## hydroxylated monoclinic HfO2(-111), with 2.3 terminal OH and 2.3 bridging OH per nm², reaction O-H* + SiMe3(OMe) → O-SiMe3* + MeOH (first ligand exchange), 1.31 nm² cell
r²SCAN+rVV10 results
zero-point vibrational energy (ZPVE) correction to the adsorption energy of the reactant before it reacts: 0.00 eV
ZPE contribution to the overall reaction energy, with reactants and products both at infinite separation: 0.01 eV

## N-adatom 2×2 surface of AlN(0001), covered with H, reaction NH2(g) + H* → NH3(g) (abstraction by a radical) at a surface N adatom, 1.00 nm² cell
r²SCAN+rVV10 results
remark: the surface has already gained unpaired spins
zero-point vibrational energy (ZPVE) correction to the adsorption energy of the reactant before it reacts: 0.15 eV

## bare Nb(110), reaction MoCl5 → MoCl4* + Cl* (dissociative adsorption), 1.23 nm² cell
r²SCAN+rVV10 results
zero-point vibrational energy (ZPVE) correction to the adsorption energy of the reactant before it reacts: 0.03 eV

## Si(100)-(2×1), with one H on each dimer atom, etch step (*Si)2SiF2 + HCl(g) → (*Si)SiClF2 + *SiH (HCl breaking the Si-Si back bond; once the site has reacted with 1 HF), 1.18 nm² cell
r²SCAN+rVV10 results
ΔZPE_ads (before reaction): 0.04 eV
ZPE correction to the reaction energy (separated reactants → product): 0.07 eV